1. clean 2×1-reconstructed Si₀.₅Ge₀.₅(001) surface, band of the Si-H stretch of SiH3 bonded to Si (the lower in wavenumber of 2 such; one mode per cell) at the reacting site after the step Si2H6(g) → Si2H5* + H* (at the two atoms of one dimer (bare Si and bare Si)), 2.5 nm² cell: DFT-PBEsol (remark: the product may have lower forms) harmonic vibrational frequency 2051 cm^-1
2. wurtzite GaN in No. 186, Mn_Ga-S_N complex, net spin 4 μB at charge +1 and 5 μB at charge 0, in a metastable form at charge +1: r2SCAN + one-dimensional multiphonon theory with HSE06 coupling (remark: the carrier changes its orbital on the way; other routes probably dominate; such values missed their lab check badly, and real capture can be far faster) direct multiphonon electron capture cross-section at 300 K, charge state +1 1.3e-16 cm²
3. Mn substituting for Sc at the coincidence interface of Al3Sc(111) with Ru(0001), one solute atom per 0.87 nm², matched at 3:13 surface cells, rotated by 16.1°, Ru strained by 2.7% and 2.7%: RPBE (remark: the same calculation in r2SCAN missed its lab check; an idealized interface, with no sites tried inside the Ru; the conductor would break within itself first) Rice-Wang embrittlement energy per solute atom, signed negative for embrittlers and positive for cohesion enhancers, solute ending up on the Ru fracture surface 1.67 eV
4. c-In₂O₃, Zn_In-V_In complex, on the In site with 6 O neighbours at a mean 2.18 Å and the In site with 6 O neighbours at a mean 2.19 Å, net spin 0 μB at charge -2 and 1 μB at charge -3, in a metastable form at charge -2: HISS (remark: one charge is never the lowest (negative U); a lower electronic state was found; the pair isn't bound at some charges; one vibration describes it poorly; such barriers missed their lab check, and real ones can be far lower) height of the crossing point above the initial-state minimum in the configuration coordinate diagram, electron capture at q = -2 1.25 eV